Within RPBE//rev-vdW-DF2, conversion of one IrF6(g) with 3 CH3CH(CH3)OH(g) to Ir(s), releasing 3 CH3C(CH2)OH(g) and 6 HF(g) (remark: this method missed its lab check, putting depositions too far uphill) is found to have an electronic energy change of the reaction, ΔE of -2.58 eV, a reaction free energy at 200 °C with each gas at 1 bar of -6.38 eV, a reaction free energy at 300 °C with each gas at 1 bar of -7.10 eV and a reaction free energy at 400 °C with each gas at 1 bar of -7.83 eV.
Interstitial Ag in Ta2N in P-31m was studied in PBEsol on r2SCAN geometries (remark: not checked against measurements), where its Ag defect formation energy (reference: elemental bulk Ag) equals 7.73 eV.
gaseous Mg(SiH3)Cl (name: chloro(silyl)magnesium) was studied in binary-encounter-Bethe (BEB) theory on Hartree-Fock orbitals with an ωB97M-V threshold (remark: not checked against measurements), where its σ_ion (total, electron impact, 10 eV) equals 0.0554 Å², its σ_ion (total, electron impact, 12 eV) equals 0.551 Å², its σ_ion (total, electron impact, 15 eV) equals 2.38 Å², its σ_ion (total, electron impact, 20 eV) equals 5.25 Å², its σ_ion (total, electron impact, 30 eV) equals 8.61 Å² and its σ_ion (total, electron impact, 50 eV) equals 10.6 Å².
Ni–F bond cleavage in adsorbed NiF, leaving Ni* and F*, on NiSi2(111) with Si termination was studied in r2SCAN+rVV10//rev-vdW-DF2 (remark: this method puts whole depositions too far uphill), where its reaction energy with each species adsorbed separately equals -1.78 eV.
Within r2SCAN-D4//ωB97X-D3(BJ), the splitting of a free CClBr molecule into neutral CCl and Br fragments (remark: not checked against measurements) is found to have an energy required to break the bond at T = 0 K of 2.71 eV.
the aqueous conversion of [RuO2F2(H2O)] (trigonal bipyramidal, triplet) to [RuOF2(OH)2] (trigonal bipyramidal, singlet) (reaction balanced with liquid water) was studied in PBE0-D3(BJ)/SMD//B3LYP-D4 with no outer waters (remark: not checked against measurements), where its ΔG° at 25 °C equals 16.3 kJ/mol.
Within ωB97X-D3(BJ), gaseous InO (name: indium monoxide) is found to have an In–O separation of 2.079 Å.
Within HSE06 + Boltzmann transport with a constant mean free path, YNb6Sn6 in P6/mmm (r2SCAN structure) (remark: not checked against measurements) is found to have an orbital magnetoresistance with the field perpendicular to the current (three-axis average, field × mean free path = 100 T nm) of 4.6 %, an orbital magnetoresistance with the field perpendicular to the current (three-axis average, field × mean free path = 1000 T nm) of 54 %, a longitudinal Lorentz-force magnetoresistance Δρ/ρ_0 (three-axis mean, B × mean free path = 100 T nm) of 2.0 % and a longitudinal Lorentz-force magnetoresistance Δρ/ρ_0 (three-axis mean, B × mean free path = 1000 T nm) of 19 %.